Al2Ga2SbAs3 (space group C2), substitutional zinc impurity at the aluminum site (ZnAl) (next to 4 As), 1-in-12 replacement by GGA-PBEsol => cell length a 8.195 Å, b lattice parameter 11.60 Å, c 4.066 Å, average distance from the dopant site to its 4 nearest neighbors 2.475 Å, volume change per atom -0.308 %
SnPb6S7 (space group R-3m), substitutional phosphorus impurity at the sulfur site (PS) (site 1 of 4), 14.3% P-doped by GGA-PBE => cell length a 4.178 Å, c 73.21 Å, average distance from the dopant site to its 6 nearest neighbors 2.904 Å, volume change per atom -1.516 %
In3YN4 (space group Pm-3m), substitutional carbon impurity at the nitrogen site (CN) (next to 6 In), 25% C-doped by r²SCAN => cell length a 4.766 Å, average distance from the dopant site to its 6 nearest neighbors 2.383 Å, volume change per atom 2.132 %
SnGe6C (space group P3m1), substitutional antimony impurity at the tin site (SbSn), 1-in-4 replacement by GGA-PBEsol => cell length a 3.912 Å, c 12.80 Å, average distance from the dopant site to its 3 nearest neighbors 2.369 Å, volume change per atom 0.480 %
Ga2AlN2P (space group Cm), Zn substituting for Ga (site 2 of 4), 1 in 8 by GGA-PBE => cell length a 18.06 Å, b lattice parameter 3.314 Å, c 6.079 Å, average distance from the dopant site to its 4 nearest neighbors 2.181 Å, volume change per atom -0.696 %
Pt3NiSi4 (space group P21/m) by r²SCAN => cell length a 5.480 Å, b lattice parameter 3.533 Å, c 11.81 Å, crystal density 10.98 g/cc, mean NN distance 2.363 Å, β (conventional cell) 90.22 degrees
Ga4PN3 (space group P-43m), C substituting for N, 1 in 12 by r²SCAN => cell length a 4.753 Å, average distance from the dopant site to its 4 nearest neighbors 2.007 Å, volume change per atom 0.459 %
SnGe7 (space group R3m) by r²SCAN => cell length a 4.097 Å, c 40.19 Å
PdHfSi (space group Pnma), substitutional zinc impurity at the palladium site (ZnPd), 1-in-8 replacement by GGA-PBEsol => cell length a 6.515 Å, b lattice parameter 3.870 Å, c 7.529 Å, average distance from the dopant site to its 12 nearest neighbors 2.810 Å, volume change per atom -0.003 %
argutite (germanium oxide), substitutional indium impurity at the germanium site (InGe), 12.5% In-doped by GGA-PBEsol => cell length a 4.501 Å, c 2.932 Å, average distance from the dopant site to its 6 nearest neighbors 2.077 Å, volume change per atom 5.069 %
BiSbTe3, sheet by GGA-PBE => cell length a 4.371 Å, thickness excluding van der Waals radii 7.494 Å
PtSeTe (space group P3m1) by GGA-PBEsol => cell length a 3.920 Å, c 4.915 Å, crystal density 10.20 g/cc, mean NN distance 2.601 Å, smallest interatomic separation 2.572 Å